1. Ag5 Cu4 [R3]: PET-MAD-S 1.6 (machine-learned potential) elastic stiffness coefficient c44 37.54 GPa, Poisson's ratio (Hill) 0.334
2. Pt3 Se5 Te3 Zr1 [P3m1], sulfur substitutional on selenium (S_Se) (site 5 of 5), 1 in 15: HSE06 D(E) averaged from about 0.4 eV below to about 0.4 eV above EF 0.256 states/eV per atom